HSE06 + spin-orbit coupling gives the GaAs/AlGaP (Al content 81.25%) heterojunction, (001) orientation, at the in-plane lattice constant of GaAs a ΔE<sub>c</sub> (Al<sub>0.8125</sub>Ga<sub>0.1875</sub>P relative to GaAs) of -0.240 eV, a ΔE<sub>v</sub> (GaAs relative to Al<sub>0.8125</sub>Ga<sub>0.1875</sub>P) of 0.789 eV, a calculated bandgap of GaAs of 1.304 eV and a calculated bandgap of Al<sub>0.8125</sub>Ga<sub>0.1875</sub>P of 1.853 eV.
a dielectric-dependent hybrid + spin-orbit coupling predicts that the SrZr<sub>0.75</sub>Sn<sub>0.25</sub>O<sub>3</sub>/LaScO<sub>3</sub> heterojunction, (001) orientation, at the in-plane lattice constant of KNbO<sub>3</sub> (remark: this method failed a lab check: barrier for electrons) has a ΔE<sub>c</sub> (LaScO<sub>3</sub> relative to SrZr<sub>0.75</sub>Sn<sub>0.25</sub>O<sub>3</sub>) of 0.395 eV.